Calculated properties

[G0W0@r²SCAN (with r²SCAN's spin-orbit coupling added)] silver zinc aluminum telluride (AgZn2AlTe4) (I-42m): calculated direct bandgap Eg,dir (G0W0 with SOC) = 2.10 eV, lowest direct bandgap relative to the fundamental bandgap (one-shot GW with spin-orbit interaction) = 0.00 eV
[G0W0@r²SCAN (with r²SCAN's spin-orbit coupling added)] strontium yttrium fluoride (SrY2F8) (C2/m): calculated direct bandgap Eg,dir (G0W0 with SOC) = 11.57 eV, lowest direct bandgap relative to the fundamental bandgap (one-shot GW with spin-orbit interaction) = 0.05 eV
[G0W0@r²SCAN (with r²SCAN's spin-orbit coupling added)] silver zinc indium telluride (AgZnInTe3) (Cm): calculated direct bandgap Eg,dir (G0W0 with SOC) = 0.96 eV, lowest direct bandgap relative to the fundamental bandgap (one-shot GW with spin-orbit interaction) = 0.00 eV
[G0W0@r²SCAN (with r²SCAN's spin-orbit coupling added)] Ga2Si2O7 (P21/c): calculated direct bandgap Eg,dir (G0W0 with SOC) = 7.17 eV, lowest direct bandgap relative to the fundamental bandgap (one-shot GW with spin-orbit interaction) = 0.11 eV
[G0W0@r²SCAN (with r²SCAN's spin-orbit coupling added)] weinschenkite (YPO4·2H2O): calculated direct bandgap Eg,dir (G0W0 with SOC) = 9.35 eV, lowest direct bandgap relative to the fundamental bandgap (one-shot GW with spin-orbit interaction) = 0.06 eV
[G0W0@r²SCAN] C4S2F12 (P2_1/c): calculated direct bandgap Eg,dir (G0W0 with SOC) = 8.13 eV, lowest direct bandgap relative to the fundamental bandgap (one-shot GW with spin-orbit interaction) = 0.01 eV
[G0W0@r²SCAN (with r²SCAN's spin-orbit coupling added)] barium lanthanum fluoride (BaLaF5) (P2_1/m): calculated direct bandgap Eg,dir (G0W0 with SOC) = 11.45 eV, lowest direct bandgap relative to the fundamental bandgap (one-shot GW with spin-orbit interaction) = 0.01 eV
[G0W0@r²SCAN (with r²SCAN's spin-orbit coupling added)] defect chalcopyrite CdGa2S4 (I-4): calculated direct bandgap Eg,dir (G0W0 with SOC) = 3.69 eV, lowest direct bandgap relative to the fundamental bandgap (one-shot GW with spin-orbit interaction) = 0.00 eV
[G0W0@r²SCAN] AlSiS (R-3m): calculated direct bandgap Eg,dir (G0W0 with SOC) = 2.53 eV, lowest direct bandgap relative to the fundamental bandgap (one-shot GW with spin-orbit interaction) = 0.72 eV